formula, space group, system, theory, remark, N(E) within ~0.4 eV of EF [states/eV per atom]
PtAl5, I4/mcm, "Au substituting for Pt, 1 in 4", LDA, doubtful, 0.220
Hf4Ru intermetallic, "P-1, No. 2", -, r²SCAN, -, 0.955
Sc5Ir3 intermetallic, "P6_3/mcm, No. 193", "neutral O interstitial, 32 atoms per supercell", r2SCAN+D3(BJ), -, 0.698
Ta4Pt, I4/m, -, HISS, -, 0.533